At the PBEsol level, a neutral N vacancy (next to 4 Hf and 2 Zr) in HfZrN2 (P4/mmm) (under +1% of biaxial strain in the (001) plane, 32-atom cell, from the pure elements) (remark: doubtful) shows a formation energy of 3.37 eV. At the PBE level, GaAlB4N6 (P3m1) shows an average high-frequency dielectric constant of 5.088 and a static refractive index n(0) averaged over directions of 2.256.